{"formula": "the gas-phase reaction PtCl2(PMe3)2 → PtCl2(PMe3) + PMe3", "xc": "ωB97M(2)//PBE0-D3(BJ)", "remark": "not checked against measurements", "bond-breaking enthalpy at 298 K [kJ mol⁻¹]": 216.4}
{"formula": "gas-phase reaction SnMe3(OMe) → SnMe2(OMe) + Me", "xc": "PBE0-D3(BJ)", "bond-breaking enthalpy at 298 K [kJ mol⁻¹]": 278.3, "entropy of reaction, ΔS_rxn (T = 298 K, P = 1 bar) [J/(mol K)]": 160}
{"formula": "gas-phase reaction InMeF2 → InF2 + Me", "xc": "CCSD(T)//PBE0-D3(BJ)", "remark": "not checked against measurements", "bond-breaking enthalpy at 298 K [kJ mol⁻¹]": 269.3}
{"formula": "the gas-phase reaction SbCl3(NH2Me) → SbCl3 + MeNH2", "xc": "ωB97M-V//PBE0-D3(BJ)", "remark": "not checked against measurements", "bond-breaking enthalpy at 298 K [kJ mol⁻¹]": 51.7, "ΔG (298 K, 1 bar) [kJ mol⁻¹]": 9, "ΔG (500 K, 1 bar) [kJ mol⁻¹]": -22, "ΔG (700 K, 1 bar) [kJ mol⁻¹]": -52}
{"formula": "gas-phase reaction Ti(NEtMe)4 → Ti(NEtMe)3 + NEtMe", "xc": "r²SCAN-D4//PBE0-D3(BJ)", "remark": "not checked against measurements", "bond-breaking enthalpy at 298 K [kJ mol⁻¹]": 321.9}
{"formula": "gas-phase reaction GeCl4(thf) → GeCl4 + THF", "case": "thf: tetrahydrofuran", "xc": "PBE0-D3(BJ)", "remark": "not checked against measurements; a ligand is only loosely held", "bond-breaking enthalpy at 298 K [kJ mol⁻¹]": 14.8, "entropy of reaction, ΔS_rxn (T = 298 K, P = 1 bar) [J/(mol K)]": 136}
{"formula": "the gas-phase reaction WF(OH)5 → WF(OH)4 + OH", "xc": "ωB97M-V//PBE0-D3(BJ)", "remark": "not checked against measurements", "bond-breaking enthalpy at 298 K [kJ mol⁻¹]": 327.4, "ΔG (298 K, 1 bar) [kJ mol⁻¹]": 281, "ΔG (500 K, 1 bar) [kJ mol⁻¹]": 251, "ΔG (700 K, 1 bar) [kJ mol⁻¹]": 221}
{"formula": "gas-phase reaction ZrEt(OMe)3 → Zr(OMe)3 + Et", "xc": "ωB97M-V//PBE0-D3(BJ) in PySCF", "remark": "not checked against measurements", "bond-breaking enthalpy at 298 K [kJ mol⁻¹]": 276.1}
{"formula": "the gas-phase reaction Mo(MeCp)(CO)2(NO) → Mo(CO)2(NO) + MeCp", "xc": "ωB97M(2)//PBE0-D3(BJ)", "remark": "not checked against measurements; far from the other functionals", "bond-breaking enthalpy at 298 K [kJ mol⁻¹]": 534.6}
{"formula": "gas-phase reaction Ru(dmp)2 → Ru(dmp) + dmp", "case": "dmp: 3-dimethylaminopropyl", "xc": "CCSD(T)//PBE0-D3(BJ)", "remark": "not checked against measurements; a ground state's spin is unsure; a large T1 diagnostic", "bond-breaking enthalpy at 298 K [kJ mol⁻¹]": 411.4}
{"formula": "gas-phase reaction SbCl3(NMe3) → SbCl3 + NMe3", "xc": "r²SCAN-D4//PBE0-D3(BJ)", "remark": "not checked against measurements", "bond-breaking enthalpy at 298 K [kJ mol⁻¹]": 58.6}
{"formula": "gas-phase reaction AlMe2(Me-amd) → AlMe2 + Me-amd", "case": "Me-amd: N,N'-dimethylacetamidinato", "xc": "CCSD(T)//PBE0-D3(BJ)", "remark": "not checked against measurements; the program warned about an electronic state", "bond-breaking enthalpy at 298 K [kJ mol⁻¹]": 519.4}
{"formula": "gas-phase reaction MoF6 → MoF5 + F", "xc": "PBE0-D3(BJ)", "bond-breaking enthalpy at 298 K [kJ mol⁻¹]": 352.1, "entropy of reaction, ΔS_rxn (T = 298 K, P = 1 bar) [J/(mol K)]": 172}
{"formula": "gas-phase reaction TaCl4(OtBu) → TaCl3(OtBu) + Cl", "xc": "PBE0-D3(BJ)", "bond-breaking enthalpy at 298 K [kJ mol⁻¹]": 379.6, "entropy of reaction, ΔS_rxn (T = 298 K, P = 1 bar) [J/(mol K)]": 152}
{"formula": "gas-phase reaction SiF → Si + F", "xc": "ωB97M-V//PBE0-D3(BJ)", "bond-breaking enthalpy at 298 K [kJ mol⁻¹]": 593.4, "ΔG (298 K, 1 bar) [kJ mol⁻¹]": 563, "ΔG (500 K, 1 bar) [kJ mol⁻¹]": 542, "ΔG (700 K, 1 bar) [kJ mol⁻¹]": 521}
{"formula": "gas-phase reaction YPh3 → YPh2 + Ph", "xc": "ωB97M(2)//PBE0-D3(BJ)", "remark": "not checked against measurements", "bond-breaking enthalpy at 298 K [kJ mol⁻¹]": 335.9}